First-principles data

Crystal & Symmetry & System & Functional & Remark & Result \\
\hline
ionizing collision of an electron with a free SeH(SH) molecule producing Se(SH) + H⁺ + 2e & - & - & PBE0-D3(BJ)//ωB97X-D3(BJ) & not checked against measurements & thermodynamic threshold energy at 0 K 16.38 eV \\
cyclo[CH(SiH3)CHCHCHCH]_ads → cyclo[CH(SiH2)CHCHCHCH]_ads + H_ads at the Ni/Si-terminated NiSi(111) surface & - & - & harmonic transition-state theory on optB88-vdW//rev-vdW-DF2 & the same calculation in rev-vdW-DF2 missed its lab check on barriers; no saddle, as the path falls straight to the products & log10 k_fwd (s⁻¹) at 200 °C 8.6; log10 k_fwd (s⁻¹) at 300 °C 9.3; log10 k_fwd (s⁻¹) at 400 °C 9.9; base-10 logarithm of the per-site reverse rate constant in s⁻¹ at 300 °C and unit coverages 2.7; log10 of the reactive uptake coefficient per gas-surface collision at T = 300 °C 0.0 \\
pseudomorphic monolayer of Ni on Co(0001) & - & - & RPBE & the added element's arrangement is assumed & surface d-band centre of Ni, referenced to the Fermi energy -1.55 eV \\
gas-phase dissociation RhCp(C2H4)⁺ → RhCp + C2H4⁺ & - & - & ωB97M-V//ωB97X-D3(BJ) & not checked against measurements & 0 K dissociation energy 5.30 eV \\
hexagonal YRhSn & #189 & DFT-r2SCAN optimised crystal structure & r2SCAN+SOC & - & mean Fermi velocity vF 4.41 ×10⁵ m/s \\
monolayer h-BN & - & etch step F2(g) → F (near the surface, with no covalent bond to it) + F (on 1 B) (F2 breaking its F-F bond), A_cell = 1.35 nm² & r2SCAN+rVV10 & a structure isn't fully relaxed; charges from the smooth valence density & total Bader charge Q of the gas-derived atoms in the adsorbed-product structure -0.93 e \\
solid Nb(acac)(OMe)4 & - & molecular crystal, space group Pbca, 8 formula units per primitive cell, hypothetical packing copied from the Ta analogue & r2SCAN+rVV10//rev-vdW-DF2 & the same calculation in rev-vdW-DF2 missed its lab check on differences between like compounds & static sublimation energy without vibrational contributions 135.7 kJ/mol; sublimation enthalpy at 298 K from the static energy with a −2RT correction 130.7 kJ/mol \\
activated complex through which GeCl4 and Si2H6 exchange ligands in the gas phase to form GeHCl3 and SiH3SiH2Cl & - & singlet PES & ωB97X-D3(BJ) & - & absolute frequency of the imaginary mode 288 cm^-1; germanium–silicon interatomic distance for the additional bond joining the reactants 3.05 Å; Mayer bond order (MBO) of the additional Ge–Si bond linking the reactants 0.17; sum of Hirshfeld atomic charges Σq over the fragment from reactant 1 -0.12 e \\